Computed values

r²SCAN gives Ca4Hg3Cd (R-3m) a mercury 5d occupation number per atom of 10, an E_F-referenced center of mass of the occupied Hg 5d partial DOS of -7.54 eV, a cadmium 4d occupation number per atom of 10 and an E_F-referenced center of mass of the occupied Cd 4d partial DOS of -9.00 eV.
r²SCAN gives Ba2PdSn2 (C2/m, No. 12) a tin 5p occupation number per atom of 3.4 and an E_F-referenced center of mass of the occupied Sn 5p partial DOS of -1.75 eV.
r²SCAN predicts that Ce2GdRu2 (C2/c, No. 15) has a gadolinium 4f occupation number per atom of 7.0, an E_F-referenced center of mass of the occupied Gd 4f partial DOS of -5.53 eV, a ruthenium 4d occupation number per atom of 7.2 and an E_F-referenced center of mass of the occupied Ru 4d partial DOS of -2.57 eV.
r²SCAN gives Ca5Au4Zn (P4/mmm, No. 123) a gold 5d occupation number per atom of 9.9, an E_F-referenced center of mass of the occupied Au 5d partial DOS of -4.72 eV, a zinc 3d occupation number per atom of 10 and an E_F-referenced center of mass of the occupied Zn 3d partial DOS of -7.23 eV.
r²SCAN predicts that Sr2Pd3Ga5 (Ibam, No. 72) has a palladium 4d occupation number per atom of 9.3, an E_F-referenced center of mass of the occupied Pd 4d partial DOS of -3.36 eV, a gallium 4s occupation number per atom of 1.3, an E_F-referenced center of mass of the occupied Ga 4s partial DOS of -6.27 eV, a gallium 4p occupation number per atom of 2.3 and an E_F-referenced center of mass of the occupied Ga 4p partial DOS of -2.73 eV.
r2SCAN+rVV10 predicts that Cs2Zn5(HPO4)6·4H2O (P-1, No. 2) has a cesium 5p occupation number per atom of 6.0, a barycentre of the filled part of the Cs 5p band referenced to the valence band edge E_v of -5.70 eV, a zinc 3d occupation number per atom of 9.9, a barycentre of the filled part of the Zn 3d band referenced to the valence band edge E_v of -3.54 eV, a hydrogen 1s occupation number per atom of 0.4 and a barycentre of the filled part of the H 1s band referenced to the valence band edge E_v of -7.11 eV.
r²SCAN predicts that La2Ni3CuSn4 (P-4m2, No. 115) has a copper 3d occupation number per atom of 9.7, an E_F-referenced center of mass of the occupied Cu 3d partial DOS of -3.24 eV, a tin 5s occupation number per atom of 1.4, an E_F-referenced center of mass of the occupied Sn 5s partial DOS of -7.69 eV, a tin 5p occupation number per atom of 2.9 and an E_F-referenced center of mass of the occupied Sn 5p partial DOS of -2.84 eV.
r2SCAN+U+rVV10 predicts that C4H12N2O6V2 (P2_1/c, No. 14) has a carbon 2p occupation number per atom of 2.9, a barycentre of the filled part of the C 2p band referenced to the valence band edge E_v of -4.64 eV, an oxygen 2p occupation number per atom of 4.8 and a barycentre of the filled part of the O 2p band referenced to the valence band edge E_v of -1.76 eV.